First-principles data

formula	space group	method	result
Hf5Ge3P	P63/mcm	r2SCAN	ε2^inter(0.5 eV) 41; ε2^inter(0.75 eV) 29; ε2^inter(1 eV) 30; ε2^inter(1.25 eV) 26; ε2^inter(1.5 eV) 23; ε2^inter(2 eV) 20
Au6ZnGe	I4/mmm	r2SCAN	ε2^inter(3 eV) 12; ε2^inter(5 eV) 5.4